Task: estimate the r2SCAN result for Mg₂HfZr₂ (I4/mmm).
Answer: L* 82, a* 1, CIELAB b* (+ yellow, − blue) 1 and chroma C* 1

Q: What does r²SCAN+rVV10 give for Sr2NiCuSb2 (P-6m2)?
A: The L* is 65, the a* is -2, the CIELAB b* (+ yellow, − blue) is -2 and the chroma C* is 3.

Q: What does r2SCAN give for Au5Si (Cm)?
A: The L* is 85, the a* is -2, the CIELAB b* (+ yellow, − blue) is 7 and the chroma C* is 8.

Task: estimate the r2SCAN result for Ca₂Rh₄GeAs₃ (P4̄m2).
Answer: L* 77, a* 4, CIELAB b* (+ yellow, − blue) 9 and chroma C* 10

Q: What does r2SCAN give for La₃ZnIn₂ (P3̄m1)?
A: The L* is 82, the a* is -4, the CIELAB b* (+ yellow, − blue) is 2 and the chroma C* is 5.

Q: What does r2SCAN give for In₃Sn₂ (Immm)?
A: The L* is 94, the a* is 0.00, the CIELAB b* (+ yellow, − blue) is -2 and the chroma C* is 2.

Q: What does r2SCAN give for Hf₅AuSb₃ (P6₃/mcm)?
A: The L* is 77, the a* is -1, the CIELAB b* (+ yellow, − blue) is 6 and the chroma C* is 6.

Q: What does r2SCAN give for K3Au5In (Imma)?
A: The L* is 78, the a* is 1, the CIELAB b* (+ yellow, − blue) is 1 and the chroma C* is 1.

Task: estimate the r2SCAN result for SrPdAgAs2 (P4/nmm).
Answer: L* 67, a* 15, CIELAB b* (+ yellow, − blue) 13 and chroma C* 20

Q: What does r2SCAN give for Ru₅Rh₄ (I4/mmm)?
A: The L* is 91, the a* is -1, the CIELAB b* (+ yellow, − blue) is 1 and the chroma C* is 1.

Q: What does r²SCAN+rVV10 give for Ba₃Ge₂Sb₂ (Immm)?
A: The L* is 65, the a* is 0.00, the CIELAB b* (+ yellow, − blue) is -4 and the chroma C* is 4.

Task: estimate the r2SCAN result for ScTaAl₄ (F4̄3m).
Answer: L* 82, a* -1, CIELAB b* (+ yellow, − blue) 2 and chroma C* 2